{"compound": "Te-doped β-Ga₂O₃ (C2/m, 4.17% of Ga sites substituted, 1.6×10²¹ cm⁻³)", "system": "charge-neutral periodic doping, site bonded to 6 oxygen atoms, cell fixed to the undoped r2SCAN lattice, dopant site symmetry m, no spin-orbit interaction", "method": "LAK on r2SCAN geometries", "remark": "not checked against measurements; another form is close in energy, and other methods may prefer it", "theoretical average majority-spin Te p-level energy in the gap above the valence-band edge [eV]": 3.25, "theoretical E_min − E_VBM of the majority-spin Te p in-gap band [eV]": 3.11, "theoretical majority-spin Te p gap-level top, E − E_VBM [eV]": 3.34, "in-gap Te p-level filling (majority spin) [%]": 100, "share on Te of the majority-spin Te p level in the gap [%]": 52}